DFT results

compound & case & functional & remark & stable charge with the Fermi level at the VBM of 4H-SiC [e] & stable charge with the Fermi level at the CBM of 4H-SiC [e] \\
\hline
interstitial C near the interface of SiO2 on 4H-SiC(11-20) & 0.9 Å into the 4H-SiC from interface 1, bonded to 1 C + 2 Si at charge +2, bonded to 1 C + 3 Si at charge -2 & r2SCAN & one site in one model; shallow levels aren't counted; a lower state of another sort isn't counted; the defect moves or rebonds away from this site & 1 & 0.00 \\